{"formula": "Nb2AgLiO6", "sg": "#146", "xc": "PET-OMAD-S (machine-learned potential)", "alloy formation enthalpy from the R-3 parent compounds AgNbO3 and LiNbO3 [meV per atom]": 12.08}
{"formula": "InAl5Sb6(10-10) slab", "sg": "#157", "case": "13.1-Å-thick slab", "xc": "PBE+D4", "remark": "doubtful: it includes the strain energy of another functional's geometry", "surface formation energy [J/m^2]": 0.7}